First-principles data

* ScAlF6 (No. 225), ion: Cr3+, site: Sc: NEVPT2 Cr³⁺ ⁴T2 band energy 1.72 eV, Cr(III) ⁴T1(F) vertical excitation energy 2.68 eV
* Rb3Sc2AlF12 (P-1): NEVPT2 Cr³⁺ ⁴T2 band energy 1.74 eV, Cr(III) ⁴T1(F) vertical excitation energy 2.91 eV